Computed values

## InGaZnO4 (amorphous, low density, 5.53 g/cm³), Ga atom (neighbours O at 1.86, 1.87, 1.90, 1.95 and 2.17 Å; nearest metal In at 3.04 Å; 2.59 Å from the defect) at interstitial H (charge +1; as a hydroxyl; nearest metals Ga at 2.4 Å, Ga at 2.6 Å, Zn at 2.6 Å, Zn at 2.9 Å and Ga at 3.0 Å)
LAK ΔSCF on r²SCAN geometries results
remark: not checked against measurements; a learned potential made the glass; without the cell's charged background, about 0.2 eV higher per unit of positive charge
Ga 2p binding energy relative to the average for gallium in the defect-free film: 0.23 eV